When gaseous [CaMe2]2 is calculated with PBE0-D3(BJ), the shortest Ca-C distance, centre to ligand is 2.403 Å, the max. Ca-C bond length (central atom to ligand) is 2.656 Å, the intrinsic atomic orbital charge on the central Ca is 1.71 e, the q_Bader(Ca), central atom is 1.53 e and the distance between the two central atoms is 2.902 Å.